{"formula": "Ba2ScO3", "sg": "Immm", "case": "+1.5% uniaxial strain along [001]", "xc": "PBEsol", "N(E) within ~0.2 eV of EF [states/eV per atom]": 0.136, "strain energy [meV/atom]": 1.603, "axial stress under uniaxial loading (tensile positive) [GPa]": 1.864}
{"formula": "trigonal Zr2N", "sg": "P-31m", "case": "same cell size and shape as Zr2O", "xc": "HSE06", "N(E) within ~0.2 eV of EF [states/eV per atom]": 0.591}
{"formula": "tetragonal Ta2Pd3Ag", "sg": "P4mm", "xc": "BEEF-vdW", "N(E) within ~0.2 eV of EF [states/eV per atom]": 0.649}
{"formula": "hexagonal LaPtSb", "sg": "P63mc", "xc": "N12", "N(E) within ~0.2 eV of EF [states/eV per atom]": 0.306}
{"formula": "cubic ScTiRuFe", "sg": "F-43m", "case": "same cell size and shape as ScZrRuFe", "xc": "PBEsol", "N(E) within ~0.2 eV of EF [states/eV per atom]": 0.892, "Fermi-surface average of vF [10⁵ m/s]": 3.442, "near-EF spin polarization [%]": -51.95, "largest single-site spin moment (m_max) [μ_B]": 0.641}
{"formula": "hexagonal Nb2ZnC", "sg": "P63/mmc", "case": "+2% biaxial (10-10) strain at constant perpendicular cell length", "xc": "SCAN+rVV10", "N(E) within ~0.2 eV of EF [states/eV per atom]": 0.351}
{"formula": "cubic YAuZnIn", "sg": "F-43m", "case": "same cell size and shape as ScAuZnIn", "xc": "PBEsol", "N(E) within ~0.2 eV of EF [states/eV per atom]": 0.284, "Fermi-surface average of vF [10⁵ m/s]": 9.478, "direction-averaged Drude plasma frequency [eV]": 6.086, "direction-averaged ρλ [10⁻¹⁶ Ω m²]": 13.11}
{"formula": "Rb2SrIn", "sg": "P4/mmm", "xc": "r2SCAN+SOC", "remark": "doubtful", "N(E) within ~0.2 eV of EF [states/eV per atom]": 1.189, "Fermi-surface average of vF [10⁵ m/s]": 2.534}
{"formula": "cubic gold", "sg": "Fm-3m", "case": "+3% axial strain along [001] at fixed cross-section", "xc": "HSE06", "N(E) within ~0.2 eV of EF [states/eV per atom]": 0.239, "Fermi-surface average of vF [10⁵ m/s]": 16.21, "strain energy [meV/atom]": 7.869, "axial stress under uniaxial loading (tensile positive) [GPa]": 4.375}
{"formula": "orthorhombic GeSi5C2", "sg": "Amm2", "case": "at p = 3 GPa", "xc": "TPSS", "N(E) within ~0.2 eV of EF [states/eV per atom]": 0.135}
{"formula": "cubic MgPt6Ag", "sg": "Fm-3m", "xc": "LDA", "remark": "doubtful", "N(E) within ~0.2 eV of EF [states/eV per atom]": 0.820}
{"formula": "cubic Sc2CdGa", "sg": "Fm-3m", "xc": "OFR2", "N(E) within ~0.2 eV of EF [states/eV per atom]": 0.749, "Fermi-surface average of vF [10⁵ m/s]": 2.922}
{"formula": "Zr2S", "sg": "P63/mmc", "case": "+0.75% uniaxial strain along [0001]", "xc": "OFR2", "N(E) within ~0.2 eV of EF [states/eV per atom]": 0.443, "strain energy [meV/atom]": 0.773, "axial stress under uniaxial loading (tensile positive) [GPa]": 1.593}
{"formula": "TaMoVCrC2", "sg": "P4mm", "xc": "r2SCAN", "N(E) within ~0.2 eV of EF [states/eV per atom]": 0.500}
{"formula": "Rb2In2PbSn", "sg": "P4mm", "case": "+3.6% shear strain between [001] and [110]", "xc": "OFR2", "remark": "doubtful", "N(E) within ~0.2 eV of EF [states/eV per atom]": 0.191}
{"formula": "C15 CaAl2", "sg": "Fd-3m", "xc": "LDA (VWN)", "N(E) within ~0.2 eV of EF [states/eV per atom]": 0.486}
{"formula": "rhombohedral LaNiAl4Ge2", "sg": "R-3m", "case": "(0001)-plane biaxial strain: -2%", "xc": "v2-sregTM", "N(E) within ~0.2 eV of EF [states/eV per atom]": 0.219}
{"formula": "cubic Rb2NaCaF6", "sg": "Fm-3m", "case": "at p = 9 GPa", "xc": "HISS", "remark": "doubtful: a missing or small moment may come from starting with too little spin, or none", "N(E) within ~0.2 eV of EF [states/eV per atom]": 1.280}
{"formula": "monoclinic ZnGe", "sg": "Cm", "xc": "r2SCAN", "N(E) within ~0.2 eV of EF [states/eV per atom]": 0.444}
{"formula": "Zr2PdCu2", "sg": "I4/mmm", "xc": "PBEsol", "N(E) within ~0.2 eV of EF [states/eV per atom]": 0.838, "modulus of rigidity (Hill average) [GPa]": 26.29, "E_Hill [GPa]": 74.10, "C11 [GPa]": 140.2, "C12 [GPa]": 128.6, "C13 [GPa]": 147.2}
{"formula": "Al3BAs3Sb", "sg": "P3m1", "case": "on the lattice of Al3BP3Sb", "xc": "HSE06", "N(E) within ~0.2 eV of EF [states/eV per atom]": 0.042}
{"formula": "rhombohedral Hf2V3Co", "sg": "R-3m", "case": "-2% [11-20] uniaxial strain", "xc": "AM05", "N(E) within ~0.2 eV of EF [states/eV per atom]": 0.847}
{"formula": "orthorhombic InGa2NAs2", "sg": "Imm2", "xc": "PBEsol", "N(E) within ~0.2 eV of EF [states/eV per atom]": 0.091, "modulus of rigidity (Hill average) [GPa]": 40.07, "E_Hill [GPa]": 103.7, "Poisson's ratio νH in the Hill approximation": 0.294, "HV (empirical estimate) [GPa]": 6.051, "polycrystalline longitudinal elastic wave velocity vl [km/s]": 4.861}
{"formula": "LaNiZn", "sg": "P4/nmm", "xc": "WC", "N(E) within ~0.2 eV of EF [states/eV per atom]": 0.730}